Calculations on rhombohedral Co<sub>3</sub>BeTa<sub>2</sub> in #166 with r2SCAN meta-GGA yield a density of 12.64 g/cm3, a mean nearest-neighbor separation of 2.411 Å, a cell length a of 4.762 Å, a c of 10.99 Å and a mean distance between the cobalt site and the 6 closest atoms of 2.351 Å.